First-principles data

Formula, Case, Method, Remark, "E_sol(La), hexagonal La2O3 and HF consumed, monoclinic ZrO2 and H2O released [eV per La]"
a free-standing (001) film of 6 cation layers cut from polar orthorhombic (Pca21) ZrO2, "polar axis c, 1×2 cell, with 2 × (OH⁻ added on the positive face and H⁺ added on the negative face), doped with 1 La for Zr and 1 F for O per 53 Å² cell, dopants in the middle layers", PBEsol on r2SCAN+rVV10 geometries, not checked against measurements; includes a rearrangement of a face, -1.021